compound  space group  method  reflectance (λ = 450 nm) [%]  reflectance (λ = 550 nm) [%]  reflectance (λ = 633 nm) [%]  reflectance (λ = 650 nm) [%]
NiAgZn₂  R-3m, No. 166  DFT (r2SCAN)  58  51  59  60